Co₃Ni₃Cu (P6/mmm) by DFT (r2SCAN) → volume 11.1 Å³ per atom
BiSbF (C2/m) by r²SCAN+rVV10 → volume 24.8 Å³ per atom
trinickel diarsenide (Cmcm) by r²SCAN+rVV10 → volume 12.9 Å³ per atom
BaZrNbSe₅ (P1̄) by DFT (r2SCAN) → volume 29.1 Å³ per atom
beryllium diphosphide (I4₁/amd) by DFT (r2SCAN) → volume 15.7 Å³ per atom
Sr8Fe3Ga4CrP4O12 (P-42m) by DFT (r2SCAN) → volume 14.9 Å³ per atom
Ti4VMoC3N3 (R3m) by DFT (r2SCAN) → volume 9.6 Å³ per atom
PdAgGa₂ (P2₁) by DFT (r2SCAN) → volume 15.8 Å³ per atom
Be₉BO₉N (Pmm2) by DFT (r2SCAN) → volume 6.7 Å³ per atom
Ti₃CSb (Pnma) by r²SCAN+rVV10 → volume 15.0 Å³ per atom
Fe₅NiRh₃Ga (Amm2) by DFT (r2SCAN) → volume 12.8 Å³ per atom
Ta₂Mo₂O₁₁ (R3̄m) by r²SCAN+rVV10 → volume 15.2 Å³ per atom